{"formula": "orthorhombic CaLiRb2I5", "sg": "Cmc21", "xc": "r2SCAN+rVV10", "average QTAIM atomic volume of Rb [Å^3]": 29.5, "average QTAIM atomic volume of Li [Å^3]": 4.2, "average QTAIM atomic volume of Ca [Å^3]": 14.8, "average QTAIM atomic volume of I [Å^3]": 56.2}
{"formula": "In2VTe4", "sg": "P-3m1", "xc": "r2SCAN+rVV10", "m* of holes parallel to the (001) plane [m_0]": 2.9}
{"formula": "monoclinic MgAuSe2O6", "sg": "C2/m", "xc": "r2SCAN", "d_NN(Se–O) [Å]": 1.64, "d_NN(Mg–O) [Å]": 2.03, "d_NN(Au–O) [Å]": 2.16}
{"formula": "monoclinic V7S8", "sg": "C2", "xc": "r2SCAN", "ħω_p [eV]": 0.66, "rms electron group velocity at E_F [×10⁵ m/s]": 0.58, "ρλ [×10⁻¹⁶ Ω m²]": 77.8, "plasma frequency along the direction where it is lowest [eV]": 0.51, "maximum plasma energy ħω_p [eV]": 0.72, "resistivity scaling figure of merit ρλ for the best axis [×10⁻¹⁶ Ω m²]": 68.9}
{"formula": "tetragonal Al4CuPt", "sg": "P4/mmm", "xc": "r2SCAN", "average QTAIM charge of Pt [e]": -4.06, "average QTAIM charge of Cu [e]": -2.95, "average QTAIM charge of Al [e]": 1.75}
{"formula": "monoclinic AuRhS2O8", "sg": "C2/m", "xc": "r2SCAN shifted to the HSE06 gap", "n_∞": 1.93, "high-frequency dielectric constant ε_∞": 3.73, "real part of the complex refractive index at 589 nm": 2.05, "long-wavelength birefringence": 0.103, "birefringence (λ = 589 nm)": 0.181, "photon energy at which the direct absorption coefficient reaches 1 μm⁻¹ [eV]": 2.68}
{"formula": "CoSbAsO6", "sg": "P-31c", "xc": "r2SCAN+U", "d_NN(As–O) [Å]": 1.84, "d_NN(Sb–O) [Å]": 1.98, "d_NN(Co–O) [Å]": 2.16}
{"formula": "Ce6Mg23Sb", "sg": "Fm-3m", "xc": "r2SCAN", "magnetic polarization J [T]": 0.039, "Fermi-level spin polarization [%]": 3}
{"formula": "cubic ZrAg3RbSe4", "sg": "P-43m", "xc": "r2SCAN with spin–orbit coupling", "SOC-induced split-off energy of the valence band [eV]": 0.053, "magnitude of the valence-band spin splitting [meV]": 0.00, "spin splitting Δ_CB [meV]": 0.00}
{"formula": "Cr3FeB2", "sg": "Fmm2", "xc": "r2SCAN", "B–B nearest-neighbor distance [Å]": 2.11, "d_NN(Cr–B) [Å]": 2.17, "d_NN(Fe–B) [Å]": 2.17}
{"formula": "orthorhombic Sn4ZnRb3", "sg": "Pmmn", "xc": "r2SCAN", "V_zz(Zn) [×10²¹ V/m²]": -6.33, "EFG asymmetry parameter η at the Zn site": 0.16, "magnitude of e²qQ/h at the Zn site [MHz]": 18.7, "highest ν_NQR(Zn) [MHz]": 5.58}
{"formula": "monoclinic Cd2AgKBr6", "sg": "C2/c", "xc": "r2SCAN+rVV10", "number of electrons in occupied 3p states per K atom": 6.0, "occupied K 3p band center relative to the valence band maximum [eV]": -12.23, "number of electrons in occupied 4d states per Ag atom": 9.9, "occupied Ag 4d band center relative to the valence band maximum [eV]": -1.95, "number of electrons in occupied 4d states per Cd atom": 10, "occupied Cd 4d band center relative to the valence band maximum [eV]": -7.74}